First-principles data

At the rev-vdW-DF2 level, a V_Zr⁰ center in trigonal ZrTi₃C₂S₂ (space group No. 156) (32-atom supercell) shows a density of states N(E) averaged over approximately E_F ± 0.4 eV of 0.336 states/eV per atom.
At the r2SCAN level, a V_Sb⁰ center (4-fold site) in tetragonal Sr₂Pd₄SnSb₃ (space group No. 115) (30-atom supercell) shows a mean radial displacement of the defect's first coordination shell (positive outward) of 0.070 Å and a maximum atomic displacement in the host lattice of 0.120 Å.
At the HSE06 level, monoclinic K₂IrO₄ (space group No. 12) shows a density of states N(E) averaged over approximately E_F ± 0.4 eV of 0.009 states/eV per atom.
According to r2SCAN, a sheet of H₄NBr phase III (number of layers: 2) has an ionisation energy of 7.46 eV.